First-principles data

tetragonal AuInSn intermetallic (space group #131) | PBEsol | density of states within about 0.4 eV of the Fermi level 0.339 states/eV per atom
GeSeTe (space group P3m1), sheet, 1 layer | rMS-RPBEl (remark: doubtful: it includes the strain energy of another functional's geometry) | formation energy 0.0 eV per atom
tetragonal Ga$_{4}$N$_{3}$P (space group #121), neutral nitrogen vacancy (site 2 of 2), 32-atom cell | WC (remark: doubtful: the moment doesn't fit the electron count, so bands are partly filled on this k-mesh) | net spin moment of the cell 0.556 μB | largest spin moment on one atom 0.064 μB
tetragonal Ti$_{2}$TaNi$_{2}$Al$_{5}$ intermetallic (space group #127), (100) face, 8.6 Å film | HSE12s | density of states within about 0.2 eV of the Fermi level 0.283 states/eV per atom
tetragonal rubidium calcium chloride (RbCaCl$_{3}$) (space group #127), (101) face, 8.7 Å film | HSE12 | electron affinity 1.8 eV
RbLiCrO4 (space group P63) | LDA+U | calculated widest gap near the Fermi level 3.103 eV | calculated gap between filled and empty levels 3.103 eV
trigonal Al$_{4}$PAsSb$_{2}$ (space group #156), neutral phosphorus vacancy, 32-atom cell | PBEsol | calculated gap between filled and empty levels 0.000 eV
orthorhombic KCN (space group #59), (001) face, 21.1 Å film | N12-SX | calculated smallest direct gap 6.606 eV
tetragonal Y$_{2}$Sb$_{4}$O$_{8}$BrCl (space group #139) | PBEsol | electron effective mass 0.24 electron masses
LaPtSn (space group P31m), Sb substituting for Sn, 1 in 9 | PET-OMat-S (machine-learned potential) | substitution energy 0.1 eV
Zn4SSePoTe (space group I-4, no. 82) | r2SCAN | hole mass (harmonic mean over directions) 0.211 m_e | energy of mixing from Zn4SSeTe2 and Zn4SSePo2 in the I-42m structure 1.131 meV/atom
Co5NiAl6 (space group P2/m) | r2SCAN | density of states within about 0.4 eV of the Fermi level 0.512 states/eV per atom